Calculated properties

ordered ZnSe₀.₅S₀.₅ (space group P3m1), lithium-on-zinc substitution (Li_Zn), Wyck. 1a, frac. coords. 0 0 0
functional: DD-RSH-CAM
remark: further charges may be stable
transition level ε(1+/1-) measured from the VBM: 0.20 eV
transition level ε(1+/1-) measured down from the CBM: 3.09 eV